First-principles data

We ran HSE06 with spin–orbit coupling on holes in K₂O₂ in Cmce, #64 (remark: The holes are so heavy that they may hop rather than move in bands, which the calculation assumes) and found that its thermopower at 300 K for a doping level of 1e+18 cm⁻³ is 715 uV/K, its thermopower at 300 K for a doping level of 1e+19 cm⁻³ is 517 uV/K, its thermopower at 300 K for a doping level of 1e+20 cm⁻³ is 326 uV/K and its thermopower at 300 K for a doping level of 1e+21 cm⁻³ is 175 uV/K.
We ran r²SCAN+rVV10 on Cs₂Zn₃S₄ in Ibam, #72 and found that its rms displacement of Cs along the a axis at 298 K is 0.134 Å, its u_rms(Cs) along b at 298 K is 0.126 Å, its u_rms of Cs along c at 298 K is 0.138 Å, its rms displacement of Zn along the a axis at 298 K is 0.106 Å, its u_rms(Zn) along b at 298 K is 0.111 Å and its u_rms of Zn along c at 298 K is 0.118 Å.
When CsRb₂PdF₅ in P4/mbm, #127 is calculated with r²SCAN, the per-axis rms displacement of Cs atoms from equilibrium at 0 K is 0.051 Å, the per-axis rms displacement of Rb atoms from equilibrium at 0 K is 0.050 Å, the per-axis rms displacement of Pd atoms from equilibrium at 0 K is 0.041 Å and the per-axis rms displacement of F atoms from equilibrium at 0 K is 0.077 Å.
When Ca2ZnGe2O7 in P-421m is calculated with r²SCAN, the powder SHG coefficient is 0.21 pm/V, the d_max for E(2ω) ∥ E(ω) is 0.29 pm/V and the nonlinear optical Miller delta δM is 0.022 pm/V.
When K₃Ta₃O₆(BO₃)₂ in P6̄2m, #189 (at 300 K) is calculated with r²SCAN, the lattice contribution to the thermal conductivity is 2.2 W/m-K, the isotope-pure lattice thermal conductivity (LTC) is 2.2 W/m-K, the lattice thermal conductivity at a crystallite size of 100 nm is 2.1 W/m-K, the thermal diffusivity due to phonons is 0.97 mm²/s, the CV is 2.31 MJ/(m³ K) and the heat-capacity-weighted anharmonic linewidth-to-frequency ratio in percent is 5.8.
We ran r²SCAN on RbGaCr₂O₈ in C2/m, #12 and found that its minimum chromium–oxygen bond distance d_min is 1.60 Å, its minimum gallium–oxygen bond distance d_min is 1.96 Å and its minimum rubidium–oxygen bond distance d_min is 2.95 Å.
We ran r²SCAN on Pd₁₃Te₃ in Fd3̄m, #227 and found that its max. phonon frequency is 204 cm⁻¹, its mean vibrational frequency is 114 cm⁻¹, its Debye temperature θD from the average phonon frequency is 219 K, its widest gap in the phonon density of states is 16 cm⁻¹, its zero-point energy is 21.3 meV per atom and its cv at 298 K is 0.219 kJ/(kg K).
We ran r²SCAN and r²SCAN+rVV10 on MgCdTe₂ in Amm2, #38 (remark: signs depend on the cell's orientation) and found that its electronic EO coefficient r42^el is 2.33 pm/V, its electronic EO coefficient r51^el is -2.17 pm/V, its electronic EO coefficient r23^el is 2.18 pm/V, its electronic EO coefficient r13^el is -1.93 pm/V and its electronic EO coefficient r33^el is 0.28 pm/V.
We ran r²SCAN+rVV10 and r²SCAN on Ag3InAl2Se6 in I-4 and found that its second-order elastic constant C11 is 74.9 GPa, its second-order elastic constant C12 is 52.8 GPa, its second-order elastic constant C13 is 52.8 GPa, its second-order elastic constant C33 is 67.0 GPa, its second-order elastic constant C44 is 16.2 GPa and its second-order elastic constant C66 is 22.9 GPa.
We ran r²SCAN+rVV10 on I₂O₅ in P2₁/c, #14 and found that its cv at 298 K is 0.407 kJ/(kg K).
When Zr6O11 in Pmm2 is calculated with r²SCAN, the maximum Pockels coefficient r_max is 11.9 pm/V, the maximum electro-optic figure of merit n³r is 184 pm/V and the maximum electro-optic figure of merit n³r/ε (ε along the field) is 2.78 pm/V.
We ran r²SCAN+rVV10 on Ba₂ZnBi₂ in Ibam, #72 and found that its per cent change in a-axis length for a unit-cell volume change of 1 per cent is 0.34, its percent change in lattice parameter b per 1% change in volume is 0.33 and its Δc/c (%) per 1% ΔV/V is 0.33.
We ran r²SCAN on ScGaAl₂O₆ in C2/c, #15 (at 300 K) and found that its lattice thermal conductivity along the a axis is 7.3 W/m-K, its κL along b is 7.8 W/m-K and its c-axis lattice thermal conductivity is 12 W/m-K.
We ran r²SCAN on Ti3Zn3C in Fd-3m and found that its mean Ti on-site force constant is 161 N/m, its mean Zn on-site force constant is 122 N/m and its mean C on-site force constant is 207 N/m.
When the Co 2p core level of Co in P4₁32, #213 (reference: CoTe2, in space group 164) is calculated with r²SCAN, the binding energy with respect to EF is 778.48 eV, the binding energy shift ΔEB is 0.42 eV, the initial-state contribution to the binding energy shift is 1.03 eV and the BE shift due to core-hole screening is -0.61 eV.
When CaAl₁₂O₁₉ in P6₃mc, #186 (at 300 K) is calculated with r²SCAN, the intragrain lattice thermal conductivity along a for a grain size of 100 nm is 3.5 W/m-K, the b-axis lattice thermal conductivity of a single 100 nm grain is 3.5 W/m-K and the κL along c in a single 100 nm grain is 2.2 W/m-K.